Formula  Symmetry  System  Theory  Result
Ti$_3$Mo$_3$Ge$_2$Si  P$\bar{6}$2m, no. 189  -1% uniaxial strain along [0001]  r²SCAN  cell volume per atom 15.3 Å^3/atom
Sn$_2$Pb$_3$Se$_2$Te$_3$  R3m, no. 160  -2.4% uniaxial strain along [1-100], other dimensions held  MACE-MPA-0 (machine-learned potential)  energy difference ΔE with respect to the unstrained lattice 3.829 meV/atom; uniaxial tensile stress (negative in compression) -1.623 GPa